AuSiTe (space group Pnma)
functional: r²SCAN+rVV10
C44: 20.5 GPa
C55: 17.9 GPa
C66: 3.6 GPa